Computed values

Crystal	Space group	Case	Functional	Remark	Result
HfZr3WC5	R3m	niobium at the hafnium position (Nb_Hf), 1-in-4 replacement	r²SCAN	doubtful: the cells may differ in a second way, such as a distortion that only some of them made, so their differences needn't come from the stated change	substitutional energy 0.79 eV
Ra2YOsO6	Fm-3m	-	BEEF-vdW	not the ground state	maximum local spin moment 2.019 Bohr magnetons
Nb3WMo2	Cmmm	(100) surface, 6.8 Å film	r²SCAN	-	mean distance to the closest neighbouring atom 2.741 angstrom; distance between the top and bottom atomic planes of the slab 4.481 angstrom; minimum interatomic distance 2.731 angstrom
PdCu4Zn5	P4/mmm	(110) surface, 8.3 Å film	r²SCAN	doubtful	mean density of states in a window of roughly ±0.2 eV centred on EF 0.407 states/eV per atom
BaSrCaTaO6	Cm	-	PBEsol	-	formation energy per atom -2.89 eV atom⁻¹
Ag7Cu	Cmmm	-	LDA	doubtful: it includes the strain energy of another functional's geometry	formation energy per atom 0.05 eV atom⁻¹
In5Al3N8	Pm	neutral vacancy on the indium sublattice (V_In) (site 2 of 4), 32-atom supercell	LDA	-	calculated energy gap between occupied and unoccupied states 0.162 eV
PdAu4Ag3	-	(100)-oriented film, t_film ≈ 10 Å, surface ∥ parent {110}_tet	HSE06	-	mean density of states in a window of roughly ±0.2 eV centred on EF 0.194 states/eV per atom
CdZn3Te4	R3m	-	HSE06	-	calculated electronic band gap 1.78 eV
(010)-oriented CaBiO3 surface	P21/c	film 9.0 angstroms in thickness	TM	-	ionisation energy 5.46 eV
KSnBr3	Cmcm	-	r²SCAN	-	CBM effective mass 0.49 m0
(11-20)-oriented Ag2CuAl2 surface	R3m	film 8.6 angstroms in thickness	r²SCAN	-	mean distance to the closest neighbouring atom 2.591 angstrom; distance between the top and bottom atomic planes of the slab 7.254 angstrom; minimum interatomic distance 2.410 angstrom
HfZr2MoC4	C2/m	-	PET-OMat-S (machine-learned potential)	-	G_VRH 170.6 GPa; isotropic Young's modulus in the Voigt–Reuss–Hill (VRH) scheme 415.7 GPa; polycrystalline Poisson's ratio ν (Hill average) 0.218; longitudinal sound speed in the polycrystalline material 7.396 km/s; transverse sound velocity vt of the polycrystalline aggregate 4.441 km/s; θD^el 636.8 K
Z phase (NbCrN)	-	tantalum at the niobium position (Ta_Nb), 1-in-8 replacement	r²SCAN	-	length of lattice vector a 3.004 angstrom; c 7.369 angstrom; ⟨dNN⟩ (dopant site, 5-fold coordination) 2.172 angstrom; atomic volume change ΔΩ/Ω0 -0.032 %
Ga4P2AsSb	Pm	silicon at the arsenic position (Si_As), 1-in-4 replacement	HSE06	doubtful	substitutional energy 1.55 eV
YSc2Zn	P4/mmm	gallium at the zinc position (Ga_Zn), 1-in-8 replacement	r²SCAN	-	length of lattice vector a 3.352 angstrom; c 8.479 angstrom; ⟨dNN⟩ (dopant site, 8-fold coordination) 2.895 angstrom; atomic volume change ΔΩ/Ω0 -0.017 %